Computed values

With r2SCAN+rVV10, we obtain for the (100) facet of triclinic TiSn₄O₁₀ (No. 2) a surface energy per unit area of 1.58 J/m2.
With optB86b-vdW, we obtain for CaGeTe2 (R-3m) a density ρ of 5.17 g cm⁻³ and a signed distance to the hull of all other phases (positive above) of 70 meV/atom.
With r2SCAN, we obtain for hexagonal Ca₃Cu₈Sn₄ (No. 186) a mean atomic volume of 18.3 Å³ per atom.
Calculations on Sr2P2S6 (P21/c) with r2SCAN yield a density ρ of 2.94 g cm⁻³, a signed distance to the hull of all other phases (positive above) of -63 meV/atom and a cohesive energy E_c of 4.13 eV atom⁻¹.
Calculations on monoclinic MnFeSi₂ (No. 4) with r2SCAN yield a degree of cancellation of the positive thermal expansivity contribution by negative-γ phonon modes at room temperature (r2SCAN meta-GGA) of 0.00 % and a direction-averaged CLTE at room temperature (full QHA with r2SCAN) of 11.6 ×10⁻⁶ K⁻¹.
Calculations on Heusler ScPd₂Sn (No. 225) with Meep, on r2SCAN yield a wire-grid PER at 365 nm of 28.7 dB and a TM transmittance of the wire-grid polarizer at 365 nm of 65 %.
Calculations on orthorhombic Cu₃TaSe₂S₂ (No. 35) with HSE06 yield a mean atomic volume of 22.7 Å³ per atom.
With r2SCAN, we obtain for tetragonal Cu₂InAlSe₄ (No. 82) a net magnetic moment μ of 0.00 Bohr magnetons per atom.
Calculations on the (111) facet of tetragonal Ba₄SnSb (No. 141) with r2SCAN yield a surface energy per unit area of 0.41 J/m2.
With r2SCAN+rVV10, we obtain for BaPd2Ga (Pmmn) a net magnetic moment μ of 0.00 Bohr magnetons per atom.
Calculations on orthorhombic LuWN₂ (No. 62) with Boltzmann equation in r2SCAN+rVV10 (remark: without scattering by electrons; metallic, and in good metals electrons carry most of the heat; the lattice part leaves out scattering by electrons, so may be too high) yield a ratio of maximum to minimum directional lattice thermal conductivity at room temperature from the Boltzmann transport equation with the r2SCAN functional of 1.68, a lattice thermal conductivity along the least conductive direction at room temperature (BTE, r2SCAN) of 21.10 W/m·K, an average lattice thermal conductivity at room temperature from the Boltzmann transport equation with r2SCAN of 26.22 W/m·K and a mean phonon thermal conductivity κ_ph at room temperature and 20 nm grain size calculated using r2SCAN with van der Waals corrections of 6.73 W/m·K.
With r2SCAN+rVV10, we obtain for tetragonal Cu₂MgSnTe₄ (No. 82) a mean atomic volume of 29.5 Å³ per atom.